Calculated properties

With DFT (r2SCAN), we obtain for Sr4Zr3O10 in Fmm2 an atomic volume of 15 Å³ per atom. With DFT (r2SCAN), we obtain for the (213) surface of Zr2Cu in I4/mmm a surface formation energy of 1.9 J/m². With r2SCAN+U, we obtain for LiHgVO4 in Cmcm an atomic volume of 13 Å³ per atom. With Meep, on r2SCAN+U with the gap of HSE06, we obtain for Cu2CoSiO5 in C2/m a WGP extinction ratio at 248 nm of 6.1 dB and a wire-grid transmittance T at λ = 248 nm of 73 %.